Computed values

LaNiAuSn2 (space group Cmme); r2SCAN; density of states within about 0.4 eV of the Fermi energy 0.398 states/eV per atom
MgYPd2 (space group P4/mmm), neutral Mg vacancy, 32-atom cell; OFR2; density of states within about 0.4 eV of the Fermi energy 0.416 states/eV per atom